compound, space group, functional, result
YbBeF4, Pnna, HSE, energy of formation -3.67 eV per atom
Ru2VO5, I41/amd, r²SCAN+U, energy of formation -1.50 eV per atom
GdO, F-43m, "the learned potential PET-OMATPES, at its own relaxed structure and not DFT's", "volume in a learned potential, at its own relaxed structure 19.23 Å³ per atom; formation energy in a learned potential, at its own relaxed structures -2.912 eV per atom; energy above rivals in a learned potential, at its own relaxed structures 201 meV per atom"
InHfPSe6, P1, r²SCAN+rVV10, volume 25.8 Å³ per atom
KGaSn7, P-43m, r²SCAN+rVV10, energy of formation 0.00 eV per atom
V3Tc3MnRu (110) surface, P4mm, r²SCAN+rVV10, work function 4.78 eV
RhO(CO2)2, P63/mmc, r²SCAN+rVV10, energy of formation -0.87 eV per atom
VB2O4, C2/c, r²SCAN+U, energy of formation -2.55 eV per atom
Mg7Zn2Fe21O39N, Cm, r²SCAN, energy of formation -1.86 eV per atom
FePd2, Cmmm, PBEsol+DMFT at 600 K with a fixed double counting, "magnetic ions' share of the states at the poorer edge of the gap by DMFT, taken as 0 if there is no gap or a wide band sets it 0.00 %; mean lasting moment of the Fe atoms by DMFT 2.94 μB"
ZrWTe4, P312, r²SCAN+rVV10, net moment 0.00 μB per atom
BaZnFeF7, P21/c, a test of r²SCAN+U's magnetic order (no splitting calculated), mean altermagnetic splitting in HSE06 0.000 eV